Calculated properties

Ir$_3$Ni$_2$ (C2/m, #12), (100) face, 11.3 Å film
functional: SevenNet-l3i5 (machine-learned potential)
surface energy σ: 2.55 J m⁻²